crystal	space group	theory	ΔE_f [eV atom⁻¹]
Rb2In2PbSn	P4mm	OFR2	-0.27
Rh3V2Mg	P4/mmm, No. 123	DFT-HSE06	-0.51